* Zn3GaB6PO12 in R3m: r2SCAN meta-GGA average LO phonon energy 85 meV
* tetragonal CuAlGeTe$_{4}$ in I$\bar{4}$: r2SCAN+rVV10 and r2SCAN average LO phonon energy 24 meV
* trigonal MgSb$_{4}$Se$_{7}$ in P$\bar{3}$m1: r2SCAN+rVV10 and r2SCAN average LO phonon energy 21 meV
* orthorhombic ZnScAlS$_{4}$ in Imma: r2SCAN meta-GGA average LO phonon energy 48 meV
* trigonal InSnAsSe in P3m1: r2SCAN+rVV10 and r2SCAN average LO phonon energy 25 meV
* monoclinic YS$_{2}$ (yttrium disulfide) in C2/m: r2SCAN meta-GGA average LO phonon energy 38 meV
* rhombohedral ordered CdSe$_{0.2}$S$_{0.8}$ in R3m: r2SCAN+rVV10 and r2SCAN average LO phonon energy 34 meV
* AuOF in R-3: r2SCAN meta-GGA average LO phonon energy 42 meV